Task: estimate the HSE06 on r2SCAN geometries result for an O atom (bonded to 2 In, 1 Ga and 1 Zn at 1.87 to 2.48 Å) in non-crystalline In–Ga–Zn oxide with [In]:[Ga]:[Zn] = 1:2:1 (quenched, defect-free, sample ID 1) (remark: such values missed their lab check; a learned potential made the glass).
Answer: NQCC C_Q for ¹⁷O 3.55 MHz

Q: What does DFT-r2SCAN give for an O atom (bonded to 1 In and 2 Zn; 3.89 Å from the defect) at an O vacancy (charge +2; the missing O was bonded to 1 In, 1 Ga and 1 Zn; nearest metals Zn at 2.0 Å, In at 2.3 Å, Ga at 2.9 Å, Zn at 3.2 Å and Ga at 3.3 Å) in InGaZnO4 in a low-density amorphous state at 4.75 g/cm³ (remark: such values missed their lab check; a learned potential made the glass; the sign means little, as η is near 1)?
A: The NQCC C_Q for ¹⁷O is 2.86 MHz and the asymmetry parameter η of the electric field gradient tensor is 0.94.

Q: What does DFT-r2SCAN give for an O atom (bonded to 2 In and 1 Ga; 3.91 Å from the defect) at interstitial H (charge -1; as a hydroxyl; nearest metals Ga at 2.5 Å, In at 2.6 Å, Ga at 2.7 Å, In at 2.7 Å and In at 3.5 Å) in a-In-Ga-O (cation ratio In:Ga = 1:2) (remark: such values missed their lab check; a learned potential made the glass; metals trap two of the electrons, and in HSE06 such forms are almost never as stable as charge +1; includes a lasting rearrangement of the glass)?
A: The NQCC C_Q for ¹⁷O is 6.88 MHz and the asymmetry parameter η of the electric field gradient tensor is 0.28.

Q: What does HSE06 on r2SCAN geometries give for an O atom (bonded to 1 In and 2 Ga; to 1 In, 2 Ga and 1 Zn without the defect; 2.27 Å from the defect) at interstitial H (charge +1; as a hydroxyl; nearest metals Zn at 2.4 Å, In at 2.7 Å, Ga at 2.8 Å, In at 2.8 Å and Zn at 3.0 Å) in non-crystalline In–Ga–Zn oxide with [In]:[Ga]:[Zn] = 5:1:3 (remark: such values missed their lab check; a learned potential made the glass)?
A: The NQCC C_Q for ¹⁷O is 5.08 MHz.

Q: What does HSE06 on r2SCAN geometries give for an O atom (bonded to 2 In and 1 Zn; 2.67 Å from the defect) at an O vacancy (charge +2; the missing O was bonded to 2 In and 1 Zn; nearest metals In at 2.0 Å, In at 2.1 Å, Zn at 2.8 Å, Zn at 3.3 Å and Zn at 3.5 Å) in a-In-Zn-O (cation ratio In:Zn = 1:1) (remark: such values missed their lab check; a learned potential made the glass)?
A: The NQCC C_Q for ¹⁷O is 5.19 MHz.

Task: estimate the LAK on r2SCAN geometries result for an O atom (bonded to 1 In, 1 Ga and 1 Zn; 2.18 Å from the defect) at interstitial H (charge +1; as a hydroxyl; nearest metals Zn at 2.5 Å, Zn at 2.5 Å, Zn at 2.5 Å, In at 2.6 Å and Zn at 3.1 Å) in non-crystalline In–Ga–Zn oxide with [In]:[Ga]:[Zn] = 1:3:6 (remark: such values missed their lab check; a learned potential made the glass).
Answer: NQCC C_Q for ¹⁷O 5.11 MHz

Task: estimate the HSE06 on r2SCAN geometries result for an O atom (bonded to 3 In; to 4 In without the defect; 3.44 Å from the defect) at an O vacancy holding one H (charge +1; as H on metal; the missing O was bonded to 4 In; nearest metals In at 1.8 Å, In at 2.6 Å, In at 2.6 Å, In at 3.6 Å and In at 3.6 Å) in In2O3 in the amorphous phase (remark: such values missed their lab check; a learned potential made the glass; includes a lasting rearrangement of the glass).
Answer: NQCC C_Q for ¹⁷O 5.41 MHz

Task: estimate the DFT-r2SCAN result for an O atom (bonded to 1 In, 1 Ga and 1 Zn; 3.20 Å from the defect) at interstitial H (charge -1; as H on metal; nearest metals Ga at 1.6 Å, In at 2.1 Å, Ga at 2.9 Å, Ga at 3.3 Å and Ga at 3.7 Å) in non-crystalline In–Ga–Zn oxide with [In]:[Ga]:[Zn] = 2:1:1 (remark: such values missed their lab check; a learned potential made the glass; usually not the lowest form at this charge; includes a lasting rearrangement of the glass).
Answer: NQCC C_Q for ¹⁷O 4.76 MHz and asymmetry parameter η of the electric field gradient tensor 0.81

Task: estimate the LAK on r2SCAN geometries result for an O atom (neighbours In at 2.07 Å (which has 5 O), In at 2.08 Å (4 O), In at 2.19 Å (6 O); 2.3 Å from the defect) at an O vacancy holding one H (charge +1; as H on metal; the missing O was bonded to 2 In and 1 Ga; nearest metals Ga at 1.8 Å, In at 2.2 Å, In at 2.4 Å, Ga at 3.4 Å and Zn at 3.5 Å) in non-crystalline In–Ga–Zn oxide with [In]:[Ga]:[Zn] = 3:1:2 (remark: such values missed their lab check; a learned potential made the glass).
Answer: NQCC C_Q for ¹⁷O 4.61 MHz and asymmetry parameter η of the electric field gradient tensor 0.31

Task: estimate the HSE06 on r2SCAN geometries result for an O atom (bonded to 2 Ga and 1 Zn; 3.15 Å from the defect) at an O vacancy holding one H (charge +1; as H on metal; the missing O was bonded to 3 Ga; nearest metals Ga at 1.7 Å, Ga at 2.0 Å, Ga at 2.2 Å, Ga at 3.5 Å and Ga at 3.5 Å) in non-crystalline In–Ga–Zn oxide with [In]:[Ga]:[Zn] = 1:3:2 (remark: such values missed their lab check; a learned potential made the glass).
Answer: NQCC C_Q for ¹⁷O 5.77 MHz

Q: What does HSE06 on r2SCAN geometries give for an O atom (bonded to 1 In and 3 Zn; 3.50 Å from the defect) at interstitial H (charge -1; as a hydroxyl; nearest metals Ga at 2.4 Å, In at 2.7 Å, In at 2.8 Å, Zn at 3.0 Å and In at 3.0 Å) in non-crystalline In–Ga–Zn oxide with [In]:[Ga]:[Zn] = 1:1:2 (remark: such values missed their lab check; a learned potential made the glass; it may ionize in a larger cell; metals trap two of the electrons, and in HSE06 such forms are almost never as stable as charge +1; includes a lasting rearrangement of the glass)?
A: The NQCC C_Q for ¹⁷O is 1.62 MHz.

Q: What does LAK on r2SCAN geometries give for an O atom (bonded to 1 In and 2 Ga at 1.83 to 2.16 Å) (the lower in coupling of 2 such) in non-crystalline In–Ga–Zn oxide with [In]:[Ga]:[Zn] = 1:4:1 (quenched, defect-free, sample ID 1) (remark: such values missed their lab check; a learned potential made the glass)?
A: The NQCC C_Q for ¹⁷O is 3.85 MHz.

Task: estimate the DFT-r2SCAN result for an O atom (bonded to 3 In at 2.05 to 2.14 Å) in a-In-Ga-O (cation ratio In:Ga = 3:1) (quenched, defect-free, sample ID 2) (remark: such values missed their lab check; a learned potential made the glass).
Answer: NQCC C_Q for ¹⁷O 4.89 MHz and asymmetry parameter η of the electric field gradient tensor 0.46

Task: estimate the HSE06 on r2SCAN geometries result for an O atom (bonded to 2 In and 1 Ga; 3.10 Å from the defect) at interstitial H (charge +1; as a hydroxyl; nearest metals Ga at 2.3 Å, Ga at 2.4 Å, Ga at 2.5 Å, Ga at 2.8 Å and Ga at 3.4 Å) in a-In-Ga-O (cation ratio In:Ga = 1:5) (remark: such values missed their lab check; a learned potential made the glass; includes a lasting rearrangement of the glass).
Answer: NQCC C_Q for ¹⁷O 3.94 MHz

Q: What does HSE06 on r2SCAN geometries give for an O atom (neighbours Ga at 1.87 Å (which has 4 O), Ga at 1.89 Å (5 O), Ga at 1.89 Å (4 O); 3.48 Å from the defect) at an O vacancy holding two H (charge 0; as two H on metals; the missing O was bonded to 3 Ga; nearest metals Ga at 1.6 Å, Ga at 1.8 Å, Ga at 2.7 Å, Ga at 2.8 Å and Ga at 3.4 Å) in Ga2O3 in the amorphous phase (remark: such values missed their lab check; a learned potential made the glass)?
A: The NQCC C_Q for ¹⁷O is 6.67 MHz and the asymmetry parameter η of the electric field gradient tensor is 0.31.

Q: What does LAK on r2SCAN geometries give for an O atom (bonded to 4 Zn; 3.23 Å from the defect) at interstitial H (charge -1; as H on metal; nearest metals Zn at 1.7 Å, In at 2.0 Å, Zn at 2.4 Å, Zn at 3.1 Å and Ga at 3.3 Å) in amorphous In-Ga-Zn oxide (In:Ga:Zn = 1:1:4) (remark: such values missed their lab check; a learned potential made the glass; usually not the lowest form at this charge)?
A: The NQCC C_Q for ¹⁷O is 1.84 MHz.